Calculated properties

rev-vdW-DF2 predicts that MoO2 (Fd-3m) has a density of states within about 0.4 eV of the Fermi level of 0.635 states/eV per atom.
DFT-PBE predicts that Fe5CuSe6 (R-3) (+1.5% biaxial strain in the (0001) plane) has a density of states within about 0.4 eV of the Fermi level of 0.974 states/eV per atom, a spin polarisation near the Fermi level of -35.84 %, a largest spin moment on one atom of 2.545 μB, an energy relative to the unstrained cell of 3.150 meV/atom and a mean in-plane stress, positive in tension of 1.901 GPa.
DFT-PBEsol predicts that Al4Hf3C6 (R-3m) (-2.25% biaxial strain in the (0001) plane) has a density of states within about 0.4 eV of the Fermi level of 0.139 states/eV per atom, an energy relative to the unstrained cell of 19.57 meV/atom and a mean in-plane stress, positive in tension of -12.26 GPa.
DFT-PBEsol predicts that C14 Laves phase ThMn2 (P63/mmc) (+3% shear strain between [0001] and [1-100]) has a density of states within about 0.4 eV of the Fermi level of 1.314 states/eV per atom, a spin polarisation near the Fermi level of -4.83 %, a largest spin moment on one atom of 1.705 μB, an energy relative to the unstrained cell of 1.540 meV/atom and a shear stress of 0.988 GPa.
DFT-PBEsol predicts that Nb2ZrGeO8 (Pmm2) (remark: doubtful) has a density of states within about 0.4 eV of the Fermi level of 0.406 states/eV per atom.
MS2 gives ordered In0.5Ga0.5Se0.5Te0.5 (Cm) ((100)-plane biaxial strain: -1.5%, cell clamped out of plane) a density of states within about 0.4 eV of the Fermi level of 0.389 states/eV per atom.
PBE+D3(BJ) predicts that TiMo3S8 (P-6m2) ((0001)-plane biaxial strain: -3%, cell clamped out of plane) (remark: doubtful: the average over energy may be far from the value at the Fermi level itself, and can even change the other way) has a density of states within about 0.4 eV of the Fermi level of 0.145 states/eV per atom.
DFT-PBE predicts that HfTiVN3 (P-3m1) (P-3m1 atomic arrangement with 33% mixed pairs) has a density of states within about 0.4 eV of the Fermi level of 0.519 states/eV per atom.